DFT results

crystal; space group; theory; result; measured
AgFe2GaTe4; I-42m; HSE06 hybrid DFT; calculated least direct gap 2.07 eV; -
(210)-oriented PdMgCa surface; Pnma, no. 62; r2SCAN meta-GGA; work function 3.31 eV; -
GaSiO3; P-31m; r²SCAN, harmonic; "lowest optical phonon at Γ (negative if imaginary) by r2SCAN 190 cm⁻¹; highest phonon at Γ without the LO shift by r2SCAN 828 cm⁻¹; lowest phonon among the waves that double the cell (negative if imaginary) by r2SCAN 56 cm⁻¹; most imaginary phonon (negative, or 0 if there is none) by r2SCAN 0 cm⁻¹; top of the phonon spectrum by r2SCAN 943 cm⁻¹; mean phonon frequency by r2SCAN 489 cm⁻¹"; -
AcP; P63/mmc, no. 194; r²SCAN+rVV10; relative energy of the rock-salt form -261 meV per atom; -
ZnIr4Sc3; P4/mmm, no. 123; PBEsol+DMFT at 600 K with a fixed double counting; magnetic ions' share of the states at the poorer edge of the gap by DMFT, taken as 0 if there is no gap or a wide band sets it 0.00 %; -
Ir3Sc4; R-3, no. 148; r2SCAN meta-GGA; "density 10.38 g/cm³; energy above competing phases 44 meV/atom; cohesive energy 6.32 eV/atom; states at Fermi level 0.30 per eV per atom"; -
(100)-oriented rock-salt BaO surface; Fm-3m, no. 225; r²SCAN+rVV10; ionization energy 3.23 eV; BaO (Fm-3m): ionisation energy = 5 eV (photoemission threshold)
Rh3Fe5; Im-3m, no. 229; r2SCAN meta-GGA; net magnetic moment 2.31 μB/atom; -